HNEt2 adsorbed on bare Ge(100), with buckled dimers (p(2×2)) (not dissociated, surface concentration 0.78E14 cm-2) was studied in r²SCAN+rVV10, where its shortest bond from adsorbate N to surface Ge equals 2.11 Å, its largest change in C–N bond distance upon adsorption equals 0.035 Å and its largest change in C–H bond distance upon adsorption equals -0.013 Å.